First-principles data

| Crystal | System | Method | min. Fe–O bond length (ligand carboxyl O) [Å] | d_max(Fe–O_carboxyl) [Å] | Shortest Fe–N bond length to the ligand's amine N donors [Å] | Longest Fe–amine N bond length [Å] |
|---|---|---|---|---|---|---|
| water-solvated [Fe(C2H4NO2)3] complex | distorted octahedral, sextet, ligand bound by 3 amine N and 3 carboxyl O; ligand, in any protonation state: glycinate | B3LYP-D4/C-PCM with no outer waters | 1.993 | 2.015 | 2.157 | 2.175 |